DFT results

- PbMg₂ZnSeTe₃ (#38): r2SCAN formation energy from the elements -0.72 eV/atom
- NbRu2Al (Fm-3m): LDA formation energy from the elements -0.64 eV/atom
- BeSiP₂ (#122): r2SCAN formation energy from the elements -0.45 eV/atom
- TiCu2 (P6/mmm): LDA (remark: doubtful: it includes the strain energy of another functional's geometry) formation energy from the elements -0.13 eV/atom